zinc-blende ZnSe [F-43m, cubic], Mn_i defect by DD-RSH-CAM -> distance from the Mn atom to its nearest neighbour, Se (charge +2) 2.50 Å, distance from the Mn atom to its nearest neighbour, Se (charge +1) 2.47 Å
N(CH3)2-precovered (3.7 nm⁻²), Si-terminated Mo3Si(110) with adsorbed SiH3, supercell area of 1.35 nm² by rev-vdW-DF2 (remark: the layer rearranges into a higher form than its reference, and a lower one may exist; the search may have missed a lower arrangement of the layer) -> shortest bond from adsorbate Si to surface Mo 2.55 Å, shortest bond from adsorbate Si to surface Si 2.74 Å, shortest bond from adsorbate H to surface Mo 1.85 Å, longest Si-H bond length within the adsorbate 1.67 Å
amorphous phase of In-Ga-Zn-O with 2:3:1 cation stoichiometry, Ga atom (bonded to 4 O; to 5 O without the defect; 3.30 Å from the defect) at interstitial H (charge -1; as a hydroxyl; nearest metals Ga at 2.3 Å, Zn at 2.5 Å, In at 2.6 Å, Ga at 3.1 Å and In at 3.1 Å) by HSE06 on r2SCAN geometries (remark: such values missed their lab check; a learned potential made the glass; metals trap two of the electrons, and in HSE06 such forms are almost never as stable as charge +1; includes a lasting rearrangement of the glass) -> quadrupole coupling C_Q of ⁷¹Ga 25.0 MHz
reaction Ni(dmap)2(g) + 5 AlH3(N(CH3)3)(g) → NiAl3(s) + 2 AlH2(dmap)(g) + 5 N(CH3)3(g) + 11/2 H2(g), dmap: 1-dimethylamino-2-propoxide by optB88-vdW//rev-vdW-DF2 (remark: this method missed its lab check, putting depositions too far uphill) -> electronic reaction energy -3.24 eV, reaction free energy with each gas at 1 bar (200 °C) -7.50 eV, reaction free energy with each gas at 1 bar (300 °C) -8.32 eV, reaction free energy with each gas at 1 bar (400 °C) -9.15 eV
amorphous In-Zn oxide (In:Zn = 1:3), In atom (bonded to 5 O; 2.45 Å from the defect) at an O vacancy (charge +2; the missing O was bonded to 2 In and 1 Zn; nearest metals In at 2.4 Å, In at 2.4 Å, Zn at 2.7 Å, Zn at 3.0 Å and Zn at 3.4 Å) by HSE06 on r2SCAN geometries (remark: such values missed their lab check, which had only other elements; a learned potential made the glass; the sign means little, as η is near 1) -> quadrupole coupling C_Q of ¹¹⁵In 234 MHz
HfSiO4 [I4_1/amd, tetragonal], Sc_Hf defect, charge +1, spin 1, about C1 symmetry, nucleus: Sc with 8 O at 2.05 to 2.77 Å, part of the defect, 2.29 Å from the atom with the most spin by hybrid DFT (HSE06) (remark: transition-metal guests' couplings missed their lab check; a lower, rearranged state exists) -> isotropic ⁴⁵Sc hyperfine coupling a -7.81 MHz, axial ⁴⁵Sc hyperfine coupling b (A∥ = a + 2b) -0.39 MHz
fourth transition state in the aqueous cleavage of the Si-O bond of SiF3-OTi(OH)3 (a cluster model of a silicate of Ti) by OH⁻, 3 further explicit waters, etchant at 1 mol/L, associative path; at this point: Si-O breaks by B3LYP-D4/C-PCM -> Si-O distance (bond to the leaving group) 2.721 Å, magnitude of the imaginary frequency 49 cm-1
a single Cl adatom on bare InAs(110) by transition-state theory on HSE06//r2SCAN+rVV10 with r2SCAN+rVV10's prefactor (remark: the same calculation in r2SCAN+rVV10 missed its lab check on barriers; the program warned about an electronic state) -> rate per path of hopping in the second easiest direction (25 °C) 4.3 s⁻¹, rate per path of hopping in the second easiest direction (100 °C) 1100 s⁻¹, rate per path of hopping in the second easiest direction (250 °C) 560000 s⁻¹, rate per path of hopping in the second easiest direction (400 °C) 1.8e+07 s⁻¹
reaction Co(tmeda)Cl2* → Co(tmeda)Cl* + Cl* on Si-terminated CoSi2(111) precovered with 6.1 Co per nm², 1.49 nm² cell, tmeda: tetramethylethylenediamine by harmonic transition-state theory on rev-vdW-DF2 (remark: this method missed its lab check on clean surfaces' barriers; an adsorbed state may be short-lived; the saddle has no imaginary mode on a rigid slab; may be too fast, as any rise to the separated fragments isn't counted) -> log10 of the forward rate constant in s⁻¹ (200 °C) 12.3, log10 of the forward rate constant in s⁻¹ (300 °C) 12.3, log10 of the forward rate constant in s⁻¹ (400 °C) 12.4
4H-SiC [P63mc], Al on Si's site next to Cl on C's site, 4H polytype, charge +1, spin 1/2, on the hexagonal site of C and the hexagonal site of Si, about Cs symmetry, nucleus: C with 4 Si at 1.86 to 1.90 Å, 4.37 Å from the atom with the most spin, mean of 2 alike by hybrid DFT (HSE06) -> principal ¹³C hyperfine value (smallest in size) 22.3 MHz, principal ¹³C hyperfine value (middle in size) 22.4 MHz, principal ¹³C hyperfine value (largest in size) 25.7 MHz, core-polarization part of the isotropic ¹³C hyperfine coupling -0.51 MHz
wurtzite ZnO, clean (10-10) surface, ordered monolayer of the carboxylic acid C12H24O2 (R-COOH → RCOO* + H*, R = undecyl, H* on a surface anion) by r2SCAN+rVV10 on rev-vdW-DF2 geometries (remark: not checked against measurements; a small difference, which magnifies errors) -> reaction energy per added molecule (on going from 2.98 to 3.98 per nm², negative if favourable) -2.3 eV, reaction energy per added molecule (on going from 3.98 to 4.47 per nm², negative if favourable) -1.8 eV
SiH3* on F-precovered Ir(211), 12.8 F nm⁻², supercell area of 1.09 nm² by r2SCAN+rVV10//rev-vdW-DF2 (remark: the same calculation in rev-vdW-DF2 missed its lab check on clean surfaces; the layer rearranges into a higher form than its reference, and a lower one may exist; a pose with a barely broken bond is lower; an adsorbed state may be short-lived) -> formation energy (against SiH4(g) and H2(g)) -1.75 eV
TaCl5 adsorbed on Si-terminated TaSi2(10-12) precovered with 7.9 Cl per nm², 1.53 nm² cell by RPBE//rev-vdW-DF2 (remark: the same calculation in rev-vdW-DF2 missed its lab check on clean surfaces; the surface itself rearranges; the layer rearranges into a lower form than its reference; may include a further rebuilding of the surface; the clean surface was searched harder than the layer; it binds differently on the clean surface) -> change in adsorption energy from the clean surface (positive if weaker) 0.29 eV
single Mn atom adsorbed on the pristine β-Mo2N(001) surface, no chemical reaction with the support by r2SCAN+rVV10 (remark: this method missed its lab check; the slab's magnetism may be an artefact) -> binding energy against the free atom (positive if bound) 2.85 eV
cubic diamond (C), (Mg_C + Sn_C) complex, charge +1, spin 1/2, about Cs symmetry, nucleus: Mg with 9 C at 1.83 to 2.07 Å and 1 Sn at 2.26 Å, part of the defect, 3.71 Å from the atom with the most spin by DD-PBE0 on HSE06 geometries (remark: the isotropic part lacks core polarization) -> isotropic ²⁵Mg hyperfine coupling a 1.53 MHz, axial ²⁵Mg hyperfine coupling b (A∥ = a + 2b) -1.30 MHz
non-crystalline HfO2 carrying 6.7 fluorine atoms per nm² of surface, C atom (bonded to H, 2 C and Hf; one of 5 alike) of intact adsorbed HfCp(NMe2)3, at a coverage of 0.84/nm² by r2SCAN on r2SCAN+rVV10 geometries (remark: one small patch, and a learned potential made the glass; the surface is metastable, as it has a lower form) -> Bader charge of C (ground state) -0.10 e, Bader charge of C (with the core hole, counting its charge) -1.26 e, adsorbate's gain of Bader electrons with the core hole (which overstates the charge transfer) 0.12, range of the initial-state C 1s shifts over the like atoms (highest less lowest) 0.13 eV